| Crystal | Space group | System | Theory | Remark | Result |
|---|---|---|---|---|---|
| ScZn₂BiO₆ | R3 | - | PBEsol | - | G_H 63.66 GPa; VRH-averaged elastic modulus E 168.8 GPa; C11 269.9 GPa; C12 136.9 GPa; C13 108.8 GPa |
| SrCaY2Au4Zn4 | C2/m | +2.4% biaxial strain in the (001) plane | HSE06 | - | atomic volume 23.3 Å³ per atom |
| NaAuBaTeSe | P2 | -0.8% uniaxial strain along [010] | r2SCAN | - | calculated band gap 2.27 eV |
| Rb₄ClBr₃ | Pm3̄m | - | PBEsol | - | atomic volume 38.9 Å³ per atom |
| CaAgRhH6 | F-43m | - | PBEsol+DMFT | - | largest lasting magnetic moment of any d shell in the paramagnetic regime 0.000 Bohr magnetons; largest instantaneous d-shell magnetic moment 1.063 Bohr magnetons |
| RhPt₂Mg₃ | P4/mmm | - | PBEsol | - | bulk modulus B_0 133 GPa |
| BiSbAlS₄Br | Cm | - | SevenNet-l3i5+D3(BJ) (machine-learned potential) | - | lowest ω_opt(Γ) (< 0 if imaginary) 40.47 1/cm |
| Hf2ZnGa5 | Cmmm | - | PET-MAD-S 1.6 (machine-learned potential) | - | formation enthalpy -0.35 eV/atom |
| In₅GaAl₂O₁₂ | P1 | +2% biaxial strain in the (100) plane | r2SCAN | without LO-TO splitting | highest phonon wavenumber at q = 0 (without LO–TO splitting) 710 1/cm |
| Zr2N | I41/amd | +4.5% biaxial strain in the (001) plane | PET-OMat-S (machine-learned potential) | - | lowest ω_opt(Γ) (< 0 if imaginary) 139.0 1/cm |
| CaPdAlGe | R3m | - | r2SCAN+D3(BJ)-ATM | - | ρλ figure of merit for basal-plane transport 12.59 10⁻¹⁶ Ω m²; ρ_0λ along c 15.54 10⁻¹⁶ Ω m² |
| SnGe₂Te₃ | Cm | - | HSE06 | - | calculated minimum direct band gap 0.699 eV |